{"formula": "Ti(CH3NCH2) adsorbed on Si-terminated C54-TiSi2(111)", "xc": "rev-vdW-DF2", "shortest adsorbate-to-substrate Ti–Si bond distance [Å]": 2.51, "shortest adsorbate-surface Ti-Ti bond length [Å]": 2.67, "shortest adsorbate-to-substrate C–Si bond distance [Å]": 2.13, "r(Ti–C) within the adsorbate [Å]": 2.35, "r_max(C–H), adsorbate-internal bonds [Å]": 1.11, "r(Ti–N) within the adsorbate [Å]": 1.86}